Calculated properties

We ran optB88-vdW//rev-vdW-DF2 on SiCl adsorbed on Ru(0001) (remark: the same calculation in rev-vdW-DF2 missed its lab check) and found that its formation energy referenced to gas-phase SiH4, HCl and H2 is -2.56 eV.

We ran CCSD(T)//ωB97X-D3(BJ) on the vapor-phase elimination of atomic Cl from ZrF2Cl to give ZrF2 (remark: not checked against measurements; a ground state's spin is unsure) and found that its bond strength (BDE, 0 K) is 5.39 eV.

We ran rev-vdW-DF2 on MoOCl2 adspecies on the Si termination of Mo3Si(110) (remark: some starts fell apart, so it may be short-lived) and found that its d_Mo–O of the adsorbed species is 2.09 Å.

We ran r2SCAN+rVV10 on a lone Ru adatom on the Zr-alloyed Mo(110) surface, with Zr in 25% of top-layer sites (remark: not checked against measurements; the added element's arrangement is assumed) and found that its lowest-barrier direction's hop activation energy is 1.519 eV.

When an O atom (bonded to C and Hf) of intact adsorbed Hf(OMe)4 on α-Al2O3 (0001) (hydroxylated, bridging OH: 15.3 nm⁻²) (adsorbed at a surface density of 0.73 × 10¹⁴ per cm²) is calculated with HSE06 ΔSCF on r2SCAN+rVV10 geometries (remark: its lab check passed, but had no case like this), the O 1s XPS peak position on a binding-energy scale zeroed at the adsorbate-free surface's vacuum level and calibrated with one measured line is 534.42 eV and the O 1s relative binding energy (substrate line set to zero) is 0.27 eV.

When the reaction Ru(tmm)(CO)3 → Ru(tmm)(CO)2* + CO* (Ru(tmm)(CO)3 = tricarbonyl(trimethylenemethane)ruthenium) at a full inhibitor layer of trimethoxy(propyl)silane (bound by Si(nPr)(OMe)3 → SiC6H15O3* + ½ H2; 1.8 per nm²), less one molecule per cell, on bare Pt(111) surface (1.67 nm² surface unit cell) is calculated with r2SCAN+rVV10, the transition-state Ru–C distance (reacting atoms) is 2.71 Å, the transition-state Ru–Pt distance (reacting atoms) is 2.60 Å and the transition-state C–Pt distance (reacting atoms) is 1.86 Å.

When an O atom (bonded to 1 In, 1 Ga and 1 Zn; 4.00 Å from the defect) at an O vacancy holding two H (charge 0; as one H on metal and a hydroxyl; the missing O was bonded to 3 In; nearest metals In at 2.0 Å, In at 2.1 Å, In at 2.3 Å, Zn at 3.0 Å and Zn at 3.2 Å) in glassy InGaZnO4 is calculated with r2SCAN meta-GGA (remark: such values missed their lab check; a learned potential made the glass; it may ionize in a larger cell; includes a lasting rearrangement of the glass), the oxygen-17 quadrupolar coupling C_Q is 3.62 MHz and the quadrupole asymmetry parameter η is 0.74.

When atomic N adsorbed on β-Si3N4(0001) with 6.0 F and 6.0 NH per nm² (adsorbate surface density 0.67 × 10¹⁸ m⁻²) is calculated with r2SCAN+rVV10 (remark: a bond of the surface opens), the Q_Bader(adsorbate), net is -0.92 e, the adsorbate-induced shift of the vacuum level is 0.25 eV and the absolute Hirshfeld spin moment of the adsorbate is 0.55 μ_B.

When the short-circuited Pt/PbTiO3/Pt heterostructure (tetragonal P4mm film, all layers (001)-oriented) (16 cation planes thick, ending in TiO2 below and PbO above, fcc Pt strained to fit the film, abrupt single-domain model, at the bottom electrode) is calculated with PBEsol on r2SCAN+rVV10 geometries (remark: the same calculation in r2SCAN+rVV10 missed its lab check; a band edge is near the Fermi level in r2SCAN+rVV10, so carriers may spill into the film; includes any change in the interface's bonding), the Φ_n(P away from electrode) − Φ_n(P toward electrode) is 0.84 eV.

We ran RPBE-D3//r2SCAN+rVV10 on AsH3 adsorbed on hydroxylated rutile SnO2(110), with 4.7 terminal OH and 4.7 bridging OH per nm² (coverage 0.78 per nm², intact) (remark: not checked against measurements; depends on the slab's thickness) and found that its E_ads (negative for stable adsorption) is -0.25 eV.

We ran LAK on r2SCAN geometries on an O atom (bonded to 1 In and 2 Zn; to 1 In and 3 Zn without the defect; 3.92 Å from the defect) at an O vacancy (charge +2; the missing O was bonded to 1 In and 2 Zn; nearest metals In at 2.1 Å, Zn at 2.3 Å, Zn at 3.0 Å, Ga at 3.3 Å and Zn at 3.4 Å) in a-In–Ga–Zn–O with cation ratio In:Ga:Zn = 1:3:6 (remark: such values missed their lab check; a learned potential made the glass) and found that its oxygen-17 quadrupolar coupling C_Q is 4.31 MHz.

We ran scalar-relativistic LDA on an isolated neutral Rb–Ir atom pair (most stable electronic state found, E = 0 for the dissociated atoms) (remark: not checked against measurements; lacks spin-orbit coupling, which matters here) and found that its two-body interaction energy at 1.1 Å separation is 138.4 eV, its two-body interaction energy at 1.2 Å separation is 85.83 eV, its two-body interaction energy at 1.3 Å separation is 52.95 eV, its two-body interaction energy at 1.4 Å separation is 32.08 eV, its two-body interaction energy at 1.5 Å separation is 18.75 eV and its two-body interaction energy at 1.6 Å separation is 10.30 eV.

We ran one-shot HSE06 on r2SCAN+rVV10 orbitals and geometries on a free-standing (110) film of 8 cation layers cut from polar orthorhombic (Pca21) ZrO2 (polar axis c, bare) (remark: not checked against measurements) and found that its surface formation energy (mean of both faces) is 1.5 J m-2, its relative energy ΔE referenced to monoclinic P21/c bulk is 506.5 meV per cation and its energy of the parent bulk crystal relative to the bulk monoclinic (P21/c) phase is 62.4 meV per cation.

When an O atom (bonded to 3 In and 1 Ga; 3.76 Å from the defect) at interstitial H (charge -1; as a hydroxyl; nearest metals Ga at 2.6 Å, In at 2.6 Å, Ga at 2.6 Å, In at 2.7 Å and Ga at 3.1 Å) in a-In–Ga–Zn–O with cation ratio In:Ga:Zn = 2:2:1 is calculated with r2SCAN meta-GGA (remark: such values missed their lab check; a learned potential made the glass; it may ionize in a larger cell; metals trap two of the electrons, and in HSE06 such forms are almost never as stable as charge +1), the oxygen-17 quadrupolar coupling C_Q is 3.62 MHz and the quadrupole asymmetry parameter η is 0.27.

When the gas-phase reaction SiMe3(NEt2) + HF → SiMe3F + HNEt2 is calculated with CCSD(T)//PBE0-D3(BJ) (remark: not checked against measurements), the heat of reaction at 298 K (ΔH, negative if exothermic) is -96.2 kJ/mol.

We ran r2SCAN+rVV10//rev-vdW-DF2 on AlB2-type titanium diboride (remark: not checked against measurements) and found that its heat of formation at 298 K from harmonic phonons is -1.141 eV atom⁻¹.